Calculated properties

Calculations on CsNaV2Si4O12 in C2/m with r2SCAN+U yield a modulus of elasticity in shear of 45 GPa and a Young's modulus E of 112 GPa.

Calculations on tetragonal VReB2 in I4_1md, #109 with r²SCAN yield a modulus of elasticity in shear of 227 GPa and a Young's modulus E of 557 GPa.

Calculations on Cu13Mg3Co4Pt3Rh3O26 in R3 with r2SCAN+U yield a modulus of elasticity in shear of 57 GPa and a Young's modulus E of 153 GPa.

With r²SCAN, we obtain for Mg2Mn(CN2)3 in P-3m1 a modulus of elasticity in shear of 31 GPa and a Young's modulus E of 84 GPa.

With r2SCAN+U+rVV10, we obtain for monoclinic TaVO5 in Cc, #9 a modulus of elasticity in shear of 75 GPa and a Young's modulus E of 188 GPa.

With r²SCAN, we obtain for AgBe3AlO5 in R3m a modulus of elasticity in shear of 91 GPa and a Young's modulus E of 236 GPa.

When PbZr0.5Ti0.5O3 (alloy) is measured, the shear modulus is 30 GPa (ceramic, sample possibly porous). With r²SCAN, we obtain for tetragonal Pb2ZrTiO6 in P4mm, #99 a modulus of elasticity in shear of 47 GPa and a Young's modulus E of 123 GPa.

Calculations on hexagonal HfRhSi in P-62m, #189 with GGA-PBEsol yield a modulus of elasticity in shear of 99 GPa and a Young's modulus E of 257 GPa.